Computed values

We ran r2SCAN+rVV10 on the etch step (*O)2SiF2 + PF3(g) → (*O)SiF3 + *OPF2 (PF3 breaking the Si-O back bond) on geminal-silanol-terminated α-quartz SiO2(0001) (9.7 OH nm⁻²) (1.44 nm² cell) and found that its change Δp in the outward component of the cell's electric dipole moment from the starting surface to the final state with products adsorbed is -0.07 e Å.